Calculated properties

the reaction Ir(EtCp)(cod)* + O* → Ir(cyclo[CCH2CH2CHCHCH2CH2CH])(EtCp)* + OH* on Ir(211) precovered with 7.7 O per nm², 1.82 nm² cell, cod: 1,5-cyclooctadiene; r2SCAN+rVV10//rev-vdW-DF2 (remark: the same calculation in rev-vdW-DF2 missed its lab check on clean surfaces' barriers; the clean surface was searched harder than the layer; it binds differently on the clean surface; the clean surface's cell may differ in width); energy of the transition state less that on the clean surface, both relative to the gas 4.13 eV
reaction Ru(Me-amd)2(CO)2* → Ru(Me-amd)2(CO)* + CO* on Ru(0001) precovered with 3.8 NH per nm², 1.59 nm² cell, Me-amd: N,N'-dimethylacetamidinate; r2SCAN+rVV10//rev-vdW-DF2 (remark: the same calculation in rev-vdW-DF2 missed its lab check on clean surfaces' barriers; the clean surface was searched harder than the layer; it binds differently on the clean surface); energy of the transition state less that on the clean surface, both relative to the gas 1.09 eV
reaction Rh(acac)(cod)* + O* → Rh(cyclo[CH2CH2CHCHCH2CHCHCH])(acac)* + OH* on Rh(111) precovered with 5.1 O per nm², 1.57 nm² cell, acac: acetylacetonate, cod: 1,5-cyclooctadiene; rev-vdW-DF2 (remark: this method missed its lab check on clean surfaces' barriers; the clean surface's cell may differ in width; it binds differently on the clean surface); energy of the transition state less that on the clean surface, both relative to the gas 0.91 eV